Calculated properties

[DFT-r2SCAN] La6NbO12 (#148): N(EF) = 0.52 per eV per atom
[DFT-r2SCAN] VIrPtZn (#99): N(EF) = 0.37 per eV per atom
[DFT-r2SCAN] Sr2Au4GaSi3 (P-4m2): N(EF) = 0.37 per eV per atom
[DFT-r2SCAN] Zr2AuN (Cmcm): N(EF) = 0.26 per eV per atom
[DFT-r2SCAN] Sc5Hf2Zr4 (#12): N(EF) = 1.22 per eV per atom
[DFT-r2SCAN] HfZrCoAs (#11): N(EF) = 0.57 per eV per atom
[r2SCAN+U+rVV10] K3Cu2Br7 (#139): N(EF) = 0.21 per eV per atom
[DFT-r2SCAN] Ta6CrRh (#139): N(EF) = 0.59 per eV per atom
[DFT-r2SCAN] BaPdScS3 (Cmcm): N(EF) = 0.60 per eV per atom
[DFT-r2SCAN] LaNi3CuAl (P2/m): N(EF) = 0.70 per eV per atom
[DFT-r2SCAN] HfIn2 (#65): N(EF) = 0.33 per eV per atom
[DFT-r2SCAN] La4PtS7 (#12): N(EF) = 0.20 per eV per atom
[DFT-r2SCAN] Sr2Pd7Al12 (#174): N(EF) = 0.36 per eV per atom
[DFT-r2SCAN] TaCuZnGa (Pmmm): N(EF) = 0.31 per eV per atom
[DFT-r2SCAN] YPtZn2Al (#44): N(EF) = 0.48 per eV per atom
[DFT-r2SCAN] YSc5Ga6 (#71): N(EF) = 0.43 per eV per atom
[DFT-r2SCAN] Y2RhB10 (#55): N(EF) = 0.15 per eV per atom
[DFT-r2SCAN] La3AuAl3 (#12): N(EF) = 0.69 per eV per atom
[DFT-r2SCAN] Rb2CmNb2O7 (Cmcm): N(EF) = 0.079 per eV per atom
[DFT-r2SCAN] La3Fe4Si4 (#217): N(EF) = 0.93 per eV per atom
[DFT-r2SCAN] Lu3Rh9Sn3Si2 (#189): N(EF) = 0.19 per eV per atom
[DFT-r2SCAN] L12 LaTl3: N(EF) = 0.54 per eV per atom
[DFT-r2SCAN] Sr2PdCuP2 (#187): N(EF) = 0.19 per eV per atom
[r2SCAN+rVV10] Hf2PS2 (R-3m): N(EF) = 0.27 per eV per atom
[DFT-r2SCAN] Pd5AlGe (P4/mmm): N(EF) = 0.26 per eV per atom
[DFT-r2SCAN] Sc5Zr5Bi6 (#38): N(EF) = 0.54 per eV per atom
[r2SCAN+rVV10] Sr8P5Se (#82): N(EF) = 0.59 per eV per atom
[DFT-r2SCAN] Nb5AlP2 (#140): N(EF) = 0.47 per eV per atom
[DFT-r2SCAN] Mg15Mn (#187): N(EF) = 0.38 per eV per atom
[DFT-r2SCAN] Sr2PdIn7 (#115): N(EF) = 0.36 per eV per atom
[DFT-r2SCAN] Pd2Ag2Bi (C2/m): N(EF) = 0.35 per eV per atom
[r2SCAN+rVV10] Ba3P3I2 (#62): N(EF) = 0.17 per eV per atom